Computed values

Within DD-PBE0 on HSE06 geometries, Li on Al's site next to a vacancy of N in wurtzite AlN (P63mc) (charge 0, spin 1/2, about Cs symmetry, nucleus: Al with 3 N at 1.82 to 1.84 Å, 3.45 Å from the atom with the most spin) is found to have a quadrupole coupling eQVzz/h of ²⁷Al of 27.2 MHz and a net spin on the atom (in its Voronoi cell) of 0.145 electrons.